Compound & Space group & Case & Functional & Result & experiment \\
\hline
PtNiCu$_{3}$ & Imm2 & (110)-oriented surface, 4.2 Å thick & AM05 & electronic DOS in a window of about ±0.2 eV centered on the Fermi energy 1.054 states/eV per atom & - \\
MoGeSi & P4/mmm & - & SG4 & electronic DOS in a window of about ±0.4 eV centered on the Fermi energy 0.187 states/eV per atom & - \\
La$_{3}$Ru$_{2}$Sn$_{7}$ & P2/m & substitutional arsenic on the tin site (As$_\text{Sn}$) (site 2 of 4), 1 out of 14 & r2SCAN+SOC & electronic DOS in a window of about ±0.4 eV centered on the Fermi energy 0.584 states/eV per atom & - \\
CaO (calcia) & - & substitutional potassium on the calcium site (K$_\text{Ca}$), 1 out of 16 & HSE & calculated max. energy gap near E$_{F}$ 5.120 eV; calculated energy gap between occupied and unoccupied states 0.000 eV; total magnetization of the cell 0.999 μ_B; highest spin magnetic moment among all atomic sites 0.129 μ_B & undoped CaO (rocksalt, Fm-3m): band gap = 6.9 eV \\